When the recoil ejection of Hf from the surface of fluorinated monoclinic HfO2(001), with 7.6 bridging F per nm² (kick along the outward normal to the Hf atom, which has 4 Hf-O and 2 Hf-F bonds to the surface and lies 1.13 Å below the highest atom, 1.06 nm² cell at 0 K) is calculated with r2SCAN+rVV10 on r2SCAN geometries (remark: not checked against measurements), the frozen-geometry removal energy E_rem of neutral Hf is 25.73 eV.